First-principles data

formula; symmetry; system; method; remark; result
Cl-terminated Si(001)-(2×1) under −1.5% in-plane strain; -; "reaction Ge (second layer) + Si (top layer) → Ge (top layer) + Si (second layer) (direct exchange between the top two layers; the two bonded atoms swap places directly, with no adatom or vacancy to help), 2.29 nm² supercell"; RPBE//r²SCAN+rVV10; not checked against measurements; "activation barrier 3.21 eV; reverse barrier 2.93 eV"
Cl–Ag pair (neutral atoms, isolated); -; lowest-energy state found, zero impact parameter, as a function of c.m. collision energy; scalar-relativistic CCSD(T); not checked against measurements; "distance of closest approach (at 1 eV) 1.735 Å; distance of closest approach (at 3 eV) 1.660 Å; distance of closest approach (at 10 eV) 1.501 Å; distance of closest approach (at 30 eV) 1.286 Å; distance of closest approach (at 100 eV) 1.021 Å; distance of closest approach (at 300 eV) 0.800 Å"
(-111) facet of monoclinic HfO₂ hydroxylated to 2.3 terminal and 2.3 bridging OH sites per nm²; -; gain peak (mostly the O-H stretch of hydrogen-bonded OH bonded to two Hf) in the infrared difference spectrum (after less before, reacting groups only, field normal to the surface, 20 cm-1 line width) of the step OH* + EtSH → SEt* + H2O, 1.3 nm² surface cell; r²SCAN+rVV10; "such values missed their lab check in r2SCAN+rVV10; the product may have lower forms"; harmonic wavenumber 3254 cm-1
0.25 ML O(hcp)/Ru(0001)-(2×2); -; "surface Ru atom (bonded to H and 9 Ru; 1.2 Å below the adsorbate-free surface's top heavy atom) beside intact adsorbed AlH3(NMe3), coverage 0.99 × 10¹⁴ cm⁻²"; r²SCAN+rVV10; at best metastable, as a reacted form is lower; "bond length Ru-H 1.68 Å; shortest bond length Ru-Ru 2.58 Å; longest bond length Ru-Ru 2.74 Å"
ruthenium aluminide (RuAl); Pm-3m; uniaxial strain ⊥ (100), zero transverse strain; r2SCAN meta-GGA; run without spin, though a magnetic state lies lower at the highest stress; "true tensile stress (at 1.2% tensile strain) 3.97 GPa; true tensile stress (at 3% tensile strain) 9.34 GPa; true tensile stress (at 6% tensile strain) 16.9 GPa; true tensile stress (at 9% tensile strain) 23.1 GPa; true tensile stress (at 12% tensile strain) 28.2 GPa; true tensile stress (at 15% tensile strain) 32.3 GPa"
gallium zinc oxide (amorphous, 1 Ga per 2 Zn); -; "Zn atom (bonded to 4 O; 2.36 Å from the defect) at interstitial H (charge -1; as a hydroxyl; nearest metals Zn at 2.4 Å, Ga at 2.5 Å, Zn at 2.5 Å, Zn at 2.5 Å and Ga at 3.0 Å)"; r2SCAN meta-GGA; "such values missed their lab check; a learned potential made the glass; metals trap two of the electrons, and in HSE06 such forms are almost never as stable as charge +1"; "quadrupole coupling C_Q of ⁶⁷Zn -28.9 MHz; field-gradient asymmetry η 0.60"
clean Cu(111); -; "reaction Ru(tmm)(CO)3 → Ru(CO)3* + tmm* (Ru(tmm)(CO)3 = tricarbonyl(trimethylenemethane)ruthenium) at a full inhibitor layer of benzenethiol (bound by PhSH → C6H5S* + ½ H2; 5.4 per nm²), supercell area 1.48 nm², p_gas = 10 Pa"; transition-state theory on r²SCAN+rVV10; "not checked against measurements; a surface atom is drawn up, over an unknown barrier; from a constrained structure, not a true saddle; its electronic state is in doubt; with estimated vibrations"; "log10 of the prefactor of the reaction from the adsorbed state in s⁻¹ (250 °C) 13.3; log10 of the rate constant of the reaction from the adsorbed state in s⁻¹ (250 °C) -22.8"
ZrO₂:Ge (6.25 cat%) in the monoclinic P21/c phase; -; zero stress, one Zr₃₀Ge₂O₆₄ special quasirandom structure (SQS); DFT (PBEsol); -; "mean static permittivity (at fixed strain) 20.5; lowest principal static permittivity (at fixed strain) 17.3; middle principal static permittivity (at fixed strain) 21.1; highest principal static permittivity (at fixed strain) 23.2"